Computed values

r2SCAN+rVV10 gives an I atom (bonded to 2 Zn of the surface) of reacted SiH2I2 (split into H2ISi (on O and Zn) and I (on Zn)) on bare wurtzite ZnO(10-10) surface (areal coverage of 0.75 per square nanometer) (remark: other products may be lower) a shortest bond length I-Zn (to the surface) of 2.59 Å, a longest bond length I-Zn (to the surface) of 2.82 Å and a height above the adsorbate-free surface's top heavy atom of 2.2 Å.